Formula & Case & Functional & q$_{IAO}$(B) [e] & Mean IAO ligand charge ⟨q(F)⟩ [e] & IAO charge on the oxo ligand [e] \\
\hline
[BOF$_3$]2− in water & tetrahedral, singlet & ωB97M-V/SMD//B3LYP-D4 with no outer waters & 0.95 & -0.59 & -1.17 \\